Simulation summary

At the HISS level, a vacant O site near the interface between SiO<sub>2</sub> and relaxed Si<sub>0.75</sub>Ge<sub>0.25</sub>(001) (0.0 Å from interface 1 in a-SiO<sub>2</sub>, coordinated by 2 Si) (remark: one site in one model; shallow levels aren't counted) shows a stable charge across the gap of Si0.75Ge0.25 of 0.00 e. At the TASK level, B on Si's site near the interface of pseudomorphic Si0.75Ge0.25 on Si(001) (3.4 Å into the Si0.75Ge0.25 from interface 1) (remark: one site in one model; shallow levels aren't counted) shows a stable charge across the gap of Si0.75Ge0.25 of -1 e.